Simulation summary

[HISS] O vacancy near the amorphous SiO2/amorphous InGaZnO4 interface (model 2), 0.5 Å into the amorphous InGaZnO4 from interface 2, total charge +1, reaction: H in the O vacancy → the vacancy + H on a nearby anion (remark: one path at one site in one model; may include a change elsewhere in the stack; not checked against measurements): forward barrier = 1.27 eV, reverse barrier = 0.50 eV, reaction energy (final less initial state) = 0.77 eV